First-principles data

According to r2SCAN, a neutral V_Ge center (site 1 of 3) in SiGe (P6_3mc, hexagonal) (36-atom supercell) (remark: doubtful: the moment doesn't fit the electron count, so bands are partly filled on this k-mesh) has a net μ_spin per cell of 1.097 μ_B and a maximum local spin moment of 0.211 μ_B.

According to r2SCAN, a neutral Ir vacancy (site 1 of 3) in FeIr7 (Fm-3m) (32-atom cell) (remark: doubtful) has a net μ_spin per cell of 0.387 μ_B.